Calculated properties

[GGA-PBEsol] Ti4InN3 (P63/mmc), P_N (site 2 of 2), 16.7% P doping: calculated HOMO-LUMO gap = 0.000 eV
[r²SCAN] Ca2AlGeAs (P-1), P_As, 1 out of 6: calculated HOMO-LUMO gap = 0.193 eV
[r2SCAN+rVV10] Sn4Ge2STe5 (P3m1), Sb substituting for Te (site 5 of 5), 1 in 20: calculated HOMO-LUMO gap = 0.000 eV
[HSE] Ga6AlN3P4 (R3m), V_N^{×} (site 2 of 3), supercell of 56 atoms: calculated HOMO-LUMO gap = 0.000 eV
[CAM-B3LYP] Mg2In3GaO8 (R-3m), Pb_In, 1 out of 12: calculated HOMO-LUMO gap = 3.451 eV, net spin magnetisation per cell = 1 Bohr magnetons, maximum atom-resolved spin moment = 0.223 Bohr magnetons
[GGA-PBEsol] Ti3InN (R-3m): calculated HOMO-LUMO gap = 0.000 eV
[HSE] YMoB4 (No. 55), zinc-on-boron substitution (site 3 of 4), 1 in every 32 substituted: calculated HOMO-LUMO gap = 0.000 eV
[PBEsol+D3(BJ)] CuHg2BSe4 (I-4): calculated HOMO-LUMO gap = 0.000 eV
[mBEEF] LaCu2BiO2Se2 (P4mm), Sb substituting for Se (site 2 of 2), 1 in 8: calculated HOMO-LUMO gap = 0.000 eV
[HLE16] Li2CaGe (Fm-3m): calculated HOMO-LUMO gap = 0.000 eV
[DFT-LDA] In6Ga2As5Sb3 (Cm): calculated HOMO-LUMO gap = 0.000 eV
[HSE] In4N3P (Pm), P_i^{×}, supercell of 32 atoms: calculated HOMO-LUMO gap = 0.595 eV, net spin magnetisation per cell = 1 Bohr magnetons, maximum atom-resolved spin moment = 0.223 Bohr magnetons
[HSE] Ga2Al4AsSb5 (P3m1), Pb_Al (site 2 of 4), 1 out of 16: calculated HOMO-LUMO gap = 0.000 eV
[HSE] Ga4Al2N3P3 (P2), Si_Al (site 1 of 2), 1 out of 8: calculated HOMO-LUMO gap = 0.000 eV
[r²SCAN] stannite-type copper zinc germanium selenide, Ir_Cu, 1 out of 8 (remark: doubtful: the moment doesn't fit the electron count, so bands are partly filled on this k-mesh): calculated HOMO-LUMO gap = 0.000 eV
[HSE] K2BC3N3 (Fdd2), O substituting for N (5-fold site), 1 in 12: calculated HOMO-LUMO gap = 2.440 eV, net spin magnetisation per cell = 1 Bohr magnetons, maximum atom-resolved spin moment = 0.219 Bohr magnetons
[HSE] lead metastannate (PbSnO3) (C2/c), N_O (site 1 of 3), 1 out of 24: calculated HOMO-LUMO gap = 1.486 eV, net spin magnetisation per cell = 1 Bohr magnetons, maximum atom-resolved spin moment = 0.655 Bohr magnetons
[DD-r2SCANH] Cs2Li2TiO4 (P-1), V_O^{×} (site 3 of 4), supercell of 36 atoms: calculated HOMO-LUMO gap = 3.413 eV
[HSE] Ga6AsSb5 (R3), Pb_Ga (site 4 of 4), 1 out of 12: calculated HOMO-LUMO gap = 0.000 eV
[r²SCAN] titanium disulfide (TiS2) (I41/amd), In_Ti, 1 out of 8: calculated HOMO-LUMO gap = 0.000 eV
[PBEsol+U] Bi2Al4O9 (Pbam), Ti_Bi, 1 out of 4: calculated HOMO-LUMO gap = 1.419 eV
[WC] ordered Hf0.6Ti0.4Se2, In_Hf (site 2 of 2) in a sheet, 1 out of 6: calculated HOMO-LUMO gap = 0.000 eV
[r2SCANh] MgCdSSe (Pmc21), Bi_S, 1 out of 8: calculated HOMO-LUMO gap = 1.113 eV, net spin magnetisation per cell = 1 Bohr magnetons, maximum atom-resolved spin moment = 0.342 Bohr magnetons
[HSE06+D3(BJ)] gray selenium, Ag_Se, 11.1% Ag doping (remark: doubtful: a missing or small moment may come from starting with too little spin, or none): calculated HOMO-LUMO gap = 0.000 eV
[GGA-PBEsol] Ba2Y2Ge2O (I4/mmm), N_O, 1 out of 5: calculated HOMO-LUMO gap = 0.000 eV
[GGA-PBEsol] Pb2CdSnSe4 (R-3m): calculated HOMO-LUMO gap = 0.096 eV
[r²SCAN] LiSnAs (R-3m), V_Sn^{×}, supercell of 24 atoms: calculated HOMO-LUMO gap = 0.000 eV
[HSE] Cd2Zn2Se3Te (Pm), P_Se (site 5 of 6), 1 out of 12: calculated HOMO-LUMO gap = 0.000 eV
[GGA-PBEsol] In5Ga2As7 (R3m), neutral In vacancy (site 2 of 5), 42-atom cell (remark: doubtful: it relaxed to a cell whose proportions differ from the given one's by over 8%): calculated HOMO-LUMO gap = 0.000 eV
[SG4] Hf3PtSe8 (P-3m1), V_Pt^{×}, supercell of 48 atoms: calculated HOMO-LUMO gap = 0.000 eV
[SOGGA] LaAuO (P4/nmm), Zn substituting for Au, 1 in 16: calculated HOMO-LUMO gap = 0.000 eV
[DFT-LDA] nickel metavanadate (NiV2O6) (Amm2): calculated HOMO-LUMO gap = 0.000 eV